{"compound": "CaCoMnGe2", "space_group": "I-4m2", "system": "(100) surface, 3.9 Å film", "method": "HSEsol", "theoretical bandgap energy [eV]": 0.00}
{"compound": "CsLaCdTe3", "space_group": "Cmcm", "system": "neutral La vacancy, 36-atom cell, from the pure elements", "method": "N12", "formation energy [eV]": 6.15}